Simulation summary

## glassy In7Ge27Te30Se36 (at.%)
r²SCAN+rVV10 results
remark: a learned potential made the glass
volumetric mass density: 4.996 g/cm³
Young's modulus: 21.2 GPa
average coordination number: 2.80
average bond length: 2.566 angstrom
energy of formation: -0.143 eV atom⁻¹

## glassy SiO2–Li2O (94.7 mol% SiO2, 5.3 mol% Li2O)
r²SCAN+rVV10 results
remark: a learned potential made the glass
volumetric mass density: 2.285 g/cm³
Young's modulus: 66.4 GPa
average coordination number of the cations: 3.96
average bond length: 1.652 angstrom
energy of formation: -2.95 eV atom⁻¹

## glassy As40Se40Ge20
r²SCAN+rVV10 results
remark: a learned potential made the glass
volumetric mass density: 4.515 g/cm³
Young's modulus: 23.6 GPa
average coordination number: 2.80
average bond length: 2.439 angstrom
energy of formation: -0.0522 eV atom⁻¹

## glassy (HfO2)0.667(Nb2O5)0.333
r²SCAN+rVV10 results
remark: a learned potential made the glass
volumetric mass density: 6.602 g/cm³
Young's modulus: 104 GPa
average coordination number of the cations: 6.09
average bond length: 2.046 angstrom
energy of formation: -3.25 eV atom⁻¹

## glassy Sb46Se54 (at.%)
r²SCAN+rVV10 results
remark: a learned potential made the glass
volumetric mass density: 5.335 g/cm³
Young's modulus: 19.2 GPa
average coordination number: 2.58
energy of formation: -0.153 eV atom⁻¹

## Si–Sr–Ca–O glass (22.8 at.% Si, 12.7 at.% Sr, 3.1 at.% Ca and 61.4 at.% O)
r²SCAN+rVV10 results
remark: a learned potential made the glass
volumetric mass density: 3.272 g/cm³
Young's modulus: 64.7 GPa
average coordination number of the cations: 5.10
average bond length: 2.119 angstrom
energy of formation: -3.16 eV atom⁻¹

## glassy Ta2O5–La2O3 (84 mol% Ta2O5, 16 mol% La2O3)
r²SCAN+rVV10 results
remark: a learned potential made the glass
volumetric mass density: 7.376 g/cm³
Young's modulus: 81.7 GPa
average coordination number of the cations: 5.93
average bond length: 2.072 angstrom
energy of formation: -3.15 eV atom⁻¹

## glassy (SiO2)0.687(GeO2)0.287(La2O3)0.026
r²SCAN+rVV10 results
remark: a learned potential made the glass
volumetric mass density: 2.898 g/cm³
Young's modulus: 62.5 GPa
average coordination number of the cations: 4.11
average bond length: 1.712 angstrom
energy of formation: -2.65 eV atom⁻¹

## glassy SiO2–MgO–SrO (77 mol% SiO2, 14 mol% MgO, 9 mol% SrO)
r²SCAN+rVV10 results
remark: a learned potential made the glass
volumetric mass density: 2.563 g/cm³
Young's modulus: 65.1 GPa
average coordination number of the cations: 4.30
average bond length: 1.824 angstrom
energy of formation: -3.00 eV atom⁻¹

## glassy (Nb2O5)0.361(TiO2)0.639
r²SCAN+rVV10 results
remark: a learned potential made the glass
volumetric mass density: 4.227 g/cm³
Young's modulus: 91.4 GPa
average coordination number of the cations: 5.67
average bond length: 1.952 angstrom
energy of formation: -3.03 eV atom⁻¹

## amorphous Si65B23Al12 oxide
r²SCAN+rVV10 results
remark: a learned potential made the glass
volumetric mass density: 2.181 g/cm³
Young's modulus: 58.8 GPa
average coordination number of the cations: 3.78
average bond length: 1.588 angstrom
energy of formation: -2.88 eV atom⁻¹

## glassy In2O3–SnO2 (35.1 mol% In2O3, 64.9 mol% SnO2)
r²SCAN+rVV10 results
remark: a learned potential made the glass
volumetric mass density: 6.740 g/cm³
Young's modulus: 118 GPa
average coordination number of the cations: 5.74
average bond length: 2.112 angstrom
energy of formation: -1.77 eV atom⁻¹

## glassy In2O3–Al2O3 (66 mol% In2O3, 34 mol% Al2O3)
r²SCAN+rVV10 results
remark: a learned potential made the glass
volumetric mass density: 5.741 g/cm³
Young's modulus: 116 GPa
average coordination number of the cations: 5.21
average bond length: 2.046 angstrom
energy of formation: -2.26 eV atom⁻¹

## melt-quenched amorphous Ni54Ta19Cu10Si17 (at.%)
r²SCAN results
remark: a learned potential made the glass
volumetric mass density: 10.45 g/cm³
average coordination number: 12.2
average bond length: 2.581 angstrom
energy of formation: -0.262 eV atom⁻¹

## glassy (HfO2)0.837(Ta2O5)0.163
r²SCAN+rVV10 results
remark: a learned potential made the glass
volumetric mass density: 8.980 g/cm³
Young's modulus: 135 GPa
average coordination number of the cations: 6.25
average bond length: 2.071 angstrom
energy of formation: -3.51 eV atom⁻¹

## glassy Si0.73B0.27O1.03N0.56
r²SCAN+rVV10 results
remark: a learned potential made the glass
volumetric mass density: 2.365 g/cm³
Young's modulus: 94.2 GPa
average coordination number of the cations: 3.68
average bond length: 1.616 angstrom
energy of formation: -2.10 eV atom⁻¹

## glassy Si0.91Mg0.09O1.23N0.45
r²SCAN+rVV10 results
remark: a learned potential made the glass
volumetric mass density: 2.673 g/cm³
Young's modulus: 129 GPa
average coordination number of the cations: 4.04
average bond length: 1.704 angstrom
energy of formation: -2.37 eV atom⁻¹

## amorphous Ga23In7Se70
r²SCAN+rVV10 results
remark: a learned potential made the glass
volumetric mass density: 4.701 g/cm³
Young's modulus: 26.1 GPa
average bond length: 2.479 angstrom
energy of formation: -0.412 eV atom⁻¹

## glassy (ZrO2)0.615(TiO2)0.268(La2O3)0.117
r²SCAN+rVV10 results
remark: a learned potential made the glass
volumetric mass density: 5.452 g/cm³
Young's modulus: 119 GPa
average coordination number of the cations: 6.57
average bond length: 2.194 angstrom
energy of formation: -3.63 eV atom⁻¹

## glassy In18Ge50Te32 (at.%)
r²SCAN+rVV10 results
remark: a learned potential made the glass
volumetric mass density: 5.676 g/cm³
Young's modulus: 45.2 GPa
average coordination number: 3.56
average bond length: 2.691 angstrom
energy of formation: -0.0181 eV atom⁻¹

## glassy (Al2O3)0.538(CaO)0.462
r²SCAN+rVV10 results
remark: a learned potential made the glass
volumetric mass density: 3.013 g/cm³
Young's modulus: 112 GPa
average coordination number of the cations: 4.89
average bond length: 2.028 angstrom
energy of formation: -3.27 eV atom⁻¹

## glassy (SiO2)0.82(Al2O3)0.124(MgO)0.056
r²SCAN+rVV10 results
remark: a learned potential made the glass
volumetric mass density: 2.359 g/cm³
Young's modulus: 73.8 GPa
average coordination number of the cations: 4.06
average bond length: 1.677 angstrom
energy of formation: -2.99 eV atom⁻¹

## melt-quenched amorphous Fe53Ni24Zr18Al5 (at.%)
r²SCAN results
remark: a learned potential made the glass
volumetric mass density: 7.504 g/cm³
average coordination number: 12.4
average bond length: 2.683 angstrom
energy of formation: -0.0619 eV atom⁻¹

## amorphous Al50Si27La23 oxide
a learned potential results
volumetric mass density: 3.663 g/cm³
number density: 73.41 atoms/nm³
average coordination number of the cations: 4.861

## glassy Ge32Si11Te18.8S38.2 (at.%)
a learned potential results
volumetric mass density: 3.583 g/cm³
number density: 34.48 atoms/nm³
average coordination number: 2.867

## glassy (GeO2)0.652(ZrO2)0.243(Bi2O3)0.105
r²SCAN+rVV10 results
remark: a learned potential made the glass
volumetric mass density: 5.130 g/cm³
Young's modulus: 62.6 GPa
average coordination number of the cations: 4.83
average bond length: 1.976 angstrom
energy of formation: -2.10 eV atom⁻¹

## glassy As45Te35Se15S5 (at.%)
r²SCAN+rVV10 results
remark: a learned potential made the glass
volumetric mass density: 4.962 g/cm³
Young's modulus: 17.0 GPa
average coordination number: 2.50
average bond length: 2.558 angstrom
energy of formation: 0.0672 eV atom⁻¹

## glassy Ge26Te45Se29 (at.%)
r²SCAN+rVV10 results
remark: a learned potential made the glass
volumetric mass density: 4.940 g/cm³
Young's modulus: 18.0 GPa
average coordination number: 2.56
average bond length: 2.555 angstrom
energy of formation: -0.0454 eV atom⁻¹

## glassy (SiO2)0.44(La2O3)0.187(Al2O3)0.147(SrO)0.227
r²SCAN+rVV10 results
remark: a learned potential made the glass
volumetric mass density: 4.093 g/cm³
Young's modulus: 74.2 GPa
average coordination number of the cations: 5.28
average bond length: 2.170 angstrom
energy of formation: -3.35 eV atom⁻¹

## melt-quenched amorphous Fe64Co18B10P8 (at.%)
r²SCAN results
remark: a learned potential made the glass
volumetric mass density: 7.486 g/cm³
average coordination number: 12.2
average bond length: 2.504 angstrom
energy of formation: -0.0275 eV atom⁻¹

## amorphous In37Zn34Sn29 oxide
r²SCAN+rVV10 results
remark: a learned potential made the glass
volumetric mass density: 6.481 g/cm³
Young's modulus: 115 GPa
average coordination number of the cations: 5.29
average bond length: 2.088 angstrom
energy of formation: -1.72 eV atom⁻¹

## amorphous Zr82Sr18 oxide
r²SCAN+rVV10 results
remark: a learned potential made the glass
volumetric mass density: 5.246 g/cm³
Young's modulus: 112 GPa
average coordination number of the cations: 6.50
average bond length: 2.224 angstrom
energy of formation: -3.62 eV atom⁻¹